First-principles data

formula & symmetry & functional & result \\
\hline
Ba2Cu2PaSe5 & C2/m, monoclinic & HSE06 hybrid DFT & calculated minimum direct energy gap 1.40 eV \\
Ag(NH3)CN & Pbcm, orthorhombic & HSE06 hybrid DFT & calculated minimum direct energy gap 3.43 eV; calculated electronic band gap Eg with SOC included 3.02 eV \\
YCuSnS3 & Ama2, orthorhombic & r2SCAN meta-GGA & calculated minimum direct energy gap 1.79 eV; calculated electronic band gap Eg with SOC included 1.54 eV \\
Cd3MnS4 & P-43m, cubic & HSE06 hybrid DFT & calculated minimum direct energy gap 2.34 eV \\